Simulation summary

Compound, Space group, Case, Method, Result
wurtzite aluminium nitride, -, "aluminum-site hafnium adjacent to the aluminum vacancy, in the q = -2 charge state", DFT-r2SCAN, "net Bader charge of one nitrogen atom located 3.4 Å from the centre of the defect -2.28 e; avg. Bader charge (2 Al sites, 4.0 Å from defect center) 2.40 e; net Bader charge of one nitrogen atom located 4.2 Å from the centre of the defect -2.40 e; avg. Bader charge (2 Al sites, 4.2 Å from defect center) 2.39 e"
boron nitride (BN), "F-43m, No. 216", "nitrogen-site sulfur adjacent to boron-site silicon, in the q = 0 charge state", DFT-r2SCAN, "net Bader charge of one nitrogen atom located 1.8 Å from the centre of the defect -2.20 e; avg. Bader charge (2 N sites, 2.0 Å from defect center) -2.27 e; avg. Bader charge (2 B sites, 2.3 Å from defect center) 2.12 e; net Bader charge of one boron atom located 2.4 Å from the centre of the defect 2.12 e; avg. Bader charge (2 B sites, 2.6 Å from defect center) 2.21 e; avg. Bader charge (2 N sites, 2.9 Å from defect center) -2.18 e"